First-principles data

amorphous HfO₂ with 6.7 OH per 100 Å² of surface, reaction Hf(NMe2)4 → HfC8H24N4(H)* (in which the surface's O-H bond parts, with what it took from the surface in brackets; Hf(NMe2)4 = tetrakis(dimethylamido)hafnium) at a full inhibitor layer of imidazole (bound by imidazole + OH* → C3H3N2* + H2O; 3.3 per nm²), less one molecule per cell,, 1.19 nm² surface unit cell by rev-vdW-DF2//r2SCAN+rVV10 (remark: not checked against measurements; one patch of a glass that a learned potential made) → reaction energy (from the separated reactants to the adsorbed products) -1.95 eV